At the DFT-r2SCAN level, the Frank partial of interstitial type in zinc selenide (space group F-43m) (b = 1/3⟨111⟩, line direction ⟨110⟩, stacking fault on (111), lowest-energy core structure found, dislocation dipole array with core separation 20 Å) (remark: not checked against measurements) shows a shortest Zn-Se bond (at the Se core) of 2.39 Å, a longest Zn-Se bond (at the Se core) of 2.94 Å, a shortest Se-Se bond (at the Se core) of 2.42 Å and a longest Se-Se bond (at the Se core) of 2.43 Å.